With r2SCAN+rVV10, we obtain for cation-anion co-doped m-HfO2 (P21/c), Y on 6.25% of cation sites, H on 3.12% of anion sites (fully relaxed Hf30Y2O62H2 supercell, one special quasi-random structure) a mean static dielectric constant at fixed strain of 16.9, a smallest principal static relative permittivity, strain-clamped of 14.1, an intermediate principal low-frequency dielectric constant at constant strain, ionic plus electronic of 17.6 and a largest principal low-frequency dielectric constant, clamped (fixed strain) of 19.0.
Calculations on Hf0.5Zr0.5O2 in the tetragonal P42/nmc phase with 3.12% strontium and 6.25% tantalum substitution on the cation sublattice (fully relaxed Zr15Hf14Ta2SrO64 supercell, one special quasi-random structure) with DFT-HSE06 (remark: the same calculation in r2SCAN+rVV10 missed its lab check; the tetragonal cell is distorted, and is tetragonal only on average) yield a mean static dielectric constant at fixed strain of 31.5, a smallest principal static relative permittivity, strain-clamped of 22.9, an intermediate principal low-frequency dielectric constant at constant strain, ionic plus electronic of 34.2 and a largest principal low-frequency dielectric constant, clamped (fixed strain) of 37.2.
With DFT-HSE06, we obtain for tetragonal (P42/nmc) HfO2 with Y on 6.25% of the cation sites, Ce on 3.12% of the cation sites and compensating vacancies on 1.56% of the O sites (stress-free, one quasi-random Hf29Y2CeO63 cell) (remark: the same calculation in r2SCAN+rVV10 missed its lab check; the tetragonal cell is distorted, and is tetragonal only on average; linear only in small fields) a mean static dielectric constant at fixed strain of 27.0, a smallest principal static relative permittivity, strain-clamped of 20.7, an intermediate principal low-frequency dielectric constant at constant strain, ionic plus electronic of 28.0 and a largest principal low-frequency dielectric constant, clamped (fixed strain) of 32.4.
Calculations on Ba,W-codoped polar orthorhombic Hf0.5Zr0.5O2 (Pca2₁) with 3.12% Ba and 3.12% W on the cation sites (fully relaxed Hf15Zr15BaWO64 supercell, one special quasi-random structure) with DFT-PBEsol yield a mean static dielectric constant at fixed strain of 26.5, a long-axis (a) static dielectric constant, strain-clamped of 23.0, a constant-strain static dielectric constant, b-axis component of 29.5 and a clamped static relative permittivity along the polar axis c of 27.0.